Within r²SCAN+D3(BJ)-ATM, a neutral hydrogen interstitial defect (H(i)) in rhombohedral ScAlO3 (space group R3c, rhombohedral) (70-atom supercell, elemental reference states) (remark: doubtful: it includes the strain energy of another functional's geometry) is found to have a formation energy of 3.55 eV.
Within PBEsol, a neutral oxygen-site vacancy (V(O)) (site 1 of 4) in orthorhombic HfSn3O8 (space group Pmmm, orthorhombic) (24-atom supercell, elemental reference states) is found to have a formation energy of 4.19 eV.
Within revPBE, a neutral oxygen-site vacancy (V(O)) (next to 2 Li and 4 Mg) in tetragonal LiMg6MnO8 (space group P4/mmm, tetragonal) (32-atom supercell, elemental reference states) (remark: doubtful: it includes the strain energy of another functional's geometry) is found to have a formation energy of 5.66 eV.
A neutral silicon-on-carbon antisite defect (Si(C)) (next to 1 Hf and 3 Si) in tetragonal HfSi4C5 (space group I-4, tetragonal) (40-atom supercell, elemental reference states) was studied in PW91 (remark: doubtful: it includes the strain energy of another functional's geometry), where its formation energy equals 3.54 eV.
Within SevenNet-l3i5 (machine-learned potential), a neutral As vacancy in In4AsSb3 (space group P-4m2) (32-atom cell, from the pure elements) is found to have a formation energy of 1.77 eV.
Within SevenNet-l3i5 (machine-learned potential), a neutral C vacancy (site 1 of 2) in graphite (C) (space group P63/mmc) (under +3% of biaxial strain in the (0001) plane, 48-atom cell, from the pure elements) (remark: doubtful: it includes the strain energy of another functional's geometry) is found to have a formation energy of 6.71 eV.
A neutral tungsten-site vacancy (V(W)) in orthorhombic NbWCN (space group Pmm2, orthorhombic) (32-atom supercell, elemental reference states) was studied in PBE, where its formation energy equals 3.73 eV.
Within PBE+D3(BJ), a neutral tellurium-on-selenium antisite defect (Te(Se)) in rhombohedral Al2TeSe (space group R3m, rhombohedral) (28-atom supercell, elemental reference states) is found to have a formation energy of 0.62 eV.
Within PBEsol, a neutral nitrogen-site vacancy (V(N)) in cubic Y3AlN4 (space group P-43m, cubic) (32-atom supercell, elemental reference states) is found to have a formation energy of 2.97 eV.
A neutral yttrium-on-magnesium antisite defect (Y(Mg)) (site 2 of 2) in C14 Mg2Y (36-atom cell, Y-rich growth conditions) was studied in PET-OMat-S (machine-learned potential), where its formation energy equals 0.33 eV.
A neutral bismuth-on-iron antisite defect (Bi(Fe)) in rhombohedral BiFeO3 (30-atom supercell, elemental reference states) was studied in r²SCAN+rVV10 (remark: doubtful: it includes the strain energy of another functional's geometry), where its formation energy equals 3.06 eV.
A neutral F vacancy in YTeF (space group R-3m) (24-atom cell, from the pure elements) was studied in PET-MAD-S 1.6+D3(BJ) (machine-learned potential), where its formation energy equals 4.84 eV.
Within PET-OMat-S+D3(BJ) (machine-learned potential), a neutral tungsten-site vacancy (V(W)) (next to 5 Se and 1 Te) in monoclinic W3MoSe4Te4 (space group Cm, monoclinic) (24-atom supercell, elemental reference states) is found to have a formation energy of 3.88 eV.
Within PBE, a neutral Si-on-N antisite in willemite-II Si3N4 (space group I-43d) (28-atom cell, N-rich) is found to have a formation energy of 9.78 eV.
A neutral antimony-site vacancy (V(Sb)) in tetragonal CsMnSb (space group P4/nmm, tetragonal) (24-atom supercell, elemental reference states) was studied in MACE-MPA-0 (machine-learned potential) (remark: doubtful), where its formation energy equals 2.85 eV.
A neutral cadmium-site vacancy (V(Cd)) (next to 3 S and 3 Se) in rhombohedral Cd2Sn2SSe3 (space group R3m, rhombohedral) (32-atom supercell, elemental reference states) was studied in LDA, where its formation energy equals 0.60 eV.
A neutral Si-on-Ge antisite (site 8 of 11) in Ge11Si (space group P3m1) (48-atom cell, Si-rich) was studied in PBE, where its formation energy equals 0.10 eV.
A neutral O vacancy (site 1 of 2) in LuSi2TaO8 (space group I-4) (24-atom cell, from the pure elements) was studied in SevenNet-0 (machine-learned potential), where its formation energy equals 5.84 eV.
Within PBEsol, a neutral C vacancy in TaNb2CN2 (space group P-6m2) (under +1.5% of biaxial strain in the (0001) plane (on the ordered crystal's own axes), 24-atom cell, from the pure elements) is found to have a formation energy of 2.13 eV.
A neutral gallium-site vacancy (V(Ga)) in rhombohedral In2GaAlO6 (space group R3, rhombohedral) (40-atom supercell, elemental reference states) was studied in PBE, where its formation energy equals 8.41 eV.
Within PBEsol, a neutral Si vacancy in VPtSi (space group F-43m) (24-atom cell, from the pure elements) is found to have a formation energy of 2.48 eV.
A neutral fluorine-site vacancy (V(F)) in tetragonal CaF2 (space group I4/mmm, tetragonal) (+1.5% biaxial (001) strain, 24-atom supercell, Ca-rich conditions) was studied in MACE-MPA-0+D3(BJ) (machine-learned potential), where its formation energy equals 0.52 eV.
A neutral Se vacancy (site 5 of 6) in NbW3S2Se6 (space group P3m1) (36-atom cell, from the pure elements) was studied in r²SCAN+D3(BJ), where its formation energy equals 3.47 eV.
A neutral tellurium-site vacancy (V(Te)) (site 2 of 3) in monoclinic Hf3ZrSe5Te3 (space group Pm, monoclinic) (24-atom supercell, elemental reference states) was studied in PBE (remark: doubtful: it includes the strain energy of another functional's geometry), where its formation energy equals 2.81 eV.
A neutral silver-site vacancy (V(Ag)) (next to 6 Br) in trigonal Ag3IBr2 (space group P-3m1, trigonal) (24-atom supercell, elemental reference states) was studied in MACE-MPA-0 (machine-learned potential), where its formation energy equals -0.02 eV.
Within PET-OMat-S (machine-learned potential), a neutral silicon interstitial (Si(i)) in monoclinic Si13C3 (space group Pm, monoclinic) (32-atom cell, Si-rich growth conditions) is found to have a formation energy of 2.62 eV.
A neutral Sb vacancy (site 2 of 6) in In3GaAl2Sb6 (space group Cm) (36-atom cell, from the pure elements) was studied in PET-MAD-S 1.6 (machine-learned potential), where its formation energy equals 2.96 eV.
A neutral nitrogen-site vacancy (V(N)) in tetragonal CrN (space group I4/mmm, tetragonal) (32-atom cell, Cr-rich growth conditions) was studied in LDA, where its formation energy equals -0.21 eV.
Within PBE, a neutral tungsten-on-molybdenum antisite defect (W(Mo)) (site 2 of 2) in trigonal WMoS3Te (space group P3m1, trigonal) (48-atom supercell, elemental reference states) (remark: doubtful: it includes the strain energy of another functional's geometry) is found to have a formation energy of 0.03 eV.
Within r²SCAN, a neutral vanadium interstitial in hexagonal NbVMo2S8 (space group P-6m2, hexagonal) (36-atom supercell, elemental reference states) (remark: doubtful: it includes the strain energy of another functional's geometry) is found to have a formation energy of -1.64 eV.
Within LDA, a neutral germanium-site vacancy (V(Ge)) (next to 3 Ge and 1 Si) in monoclinic Ge5Si (space group Cm, monoclinic) (30-atom cell, Si-rich growth conditions) (remark: doubtful: it includes the strain energy of another functional's geometry) is found to have a formation energy of 3.17 eV.
A neutral antimony-site vacancy (V(Sb)) in rhombohedral Ba2LaSbO6 (space group R-3, rhombohedral) (40-atom supercell, elemental reference states) was studied in PET-OMat-S (machine-learned potential), where its formation energy equals 12.19 eV.